Simulation summary

- NiAl (Pm-3m), free-standing 0.2 nm thick (110) film, 1 atomic layer: RPBE on rescaled r2SCAN geometries density of states at the Fermi level 0.552 states/(eV atom)
- Li (Im-3m), (110) top surface, current in that plane and perpendicular to [1-11], single crystal with fully diffuse surfaces: r2SCAN + a Boltzmann size-effect model (remark: not checked against measurements) square-wire resistivity at 295 K (5 nm wide) 31.0 μΩ cm, square-wire resistivity at 295 K (10 nm wide) 21.0 μΩ cm, square-wire resistivity at 295 K (20 nm wide) 15.5 μΩ cm
- a-In–Ga–Zn–O with cation ratio In:Ga:Zn = 4:2:3, O atom (neighbours Ga at 1.81 Å (which has 4 O), Ga at 1.87 Å (4 O), Ga at 1.91 Å (4 O); 2.42 Å from the defect) at an O vacancy (charge +2; the missing O was bonded to 2 In and 2 Ga; nearest metals Ga at 2.3 Å, In at 2.3 Å, Ga at 2.6 Å, In at 2.6 Å and In at 3.4 Å), 1 eV broadening, energy scale calibrated to ZnO's measured peak: LAK with a full core hole on r2SCAN geometries (remark: such values missed their lab check; a learned potential made the glass) onset of the O K-edge absorption (where the cross-section reaches 0.25 Mb) 533.14 eV, centroid of the O K-edge absorption (over 528 to 548 eV) 538.82 eV, peak energy of the O K-edge absorption (1st of 3 peaks) 536.1 eV, peak energy of the O K-edge absorption (2nd of 3 peaks) 538.2 eV, peak energy of the O K-edge absorption (3rd of 3 peaks) 547.0 eV
- clean Si(001)-2×1, band of the wag of SiH2 bonded to Si (mixed with the wag of H bonded to two Si; one mode per cell) at the reacting site after the step Si2H6(g) → Si2H5* + H* (at the two atoms of one dimer (bare Si and bare Si)), 2.4 nm² cell: PBEsol (remark: not checked against measurements; the product may have lower forms) infrared intensity (per cell, field normal to the surface) 20 km/mol
- clean (-111) face of HfO2 in the monoclinic phase, surface O atom (bonded to 2 Hf, and to C of the adsorbate; level with the adsorbate-free surface's top heavy atom) beside intact adsorbed acetylacetone (enol), coverage 0.76 per nm²: HSE06 ΔSCF on r2SCAN+rVV10 geometries (remark: its lab check passed, but had no case like this; at best metastable, as a reacted form is lower) core-level O 1s binding energy (from the vacuum level of the adsorbate-free surface, calibrated to one measured line) 536.53 eV, core-level O 1s binding-energy shift (relative to the substrate's own line) 1.05 eV
- gas-phase dissociative ionization e⁻ + SnH3(SMe) → SnH2(SMe)⁺ + H + 2 e⁻: CCSD(T)//ωB97X-D3(BJ) (remark: not checked against measurements) thermochemical threshold energy at 0 K 10.12 eV
- aqueous cleavage of the Si-O bond of SiF3-OB(OH)3⁻ (a cluster model of borosilicate glass) by HF with H3O⁺, 3 further explicit waters, etchant at 1 mol/L, its parts already together, associative path: B3LYP-D4/C-PCM (remark: this method missed its lab check) Gibbs energy rise at 25 °C (between the two points that set ωB97M-V's barrier) 33.3 kJ/mol
- capture of a free electron by vapor-phase GeCl3(OCH2CF3) with dissociation to GeCl3⁻ + OCH2CF3: B2GP-PLYP-D3(BJ)//ωB97X-D3(BJ) (remark: not checked against measurements) thermochemical threshold energy at 0 K -0.08 eV